DFT results

When the (132) surface of In₁₂Sn₃Zr₅ [I4/m, tetragonal] is calculated with r2SCAN meta-GGA, the surface energy is 0.88 J m⁻².